When Ba₂CoInO₅ [P2₁] is calculated with r2SCAN+U, the electron effective mass along b is 45 m_e. When Zr₅AgPb₃ [P6₃/mcm] is calculated with r²SCAN, the theoretical Eg (with SOC) is 0.00 eV.